We ran GGA-PBEsol on InAlPAs (No. 160) (biaxial ε∥ = -1%, (0001) plane) and found that its min. optical phonon freq. at Γ (imag. as negative) is 58.74 cm-1, its Tr(κL)/3 at 300 K is 31.08 W m⁻¹ K⁻¹, its lattice contribution to the thermal conductivity normal to the c axis at 300 K is 32.84 W m⁻¹ K⁻¹, its c-axis component of the lattice thermal conductivity tensor at 300 K is 27.57 W m⁻¹ K⁻¹ and its Tr(κL)/3 at 300 K with zero isotopic mass variance is 31.16 W m⁻¹ K⁻¹. When LaSc2Ga3 (No. 123) (biaxial ε∥ = +0.8%, (001) plane) is calculated with r2SCAN meta-GGA, the min. optical phonon freq. at Γ (imag. as negative) is 75.05 cm-1.